NbV2Mo (P4/mmm) / r2SCAN+SOC / cell volume per atom 15 Å³ per atom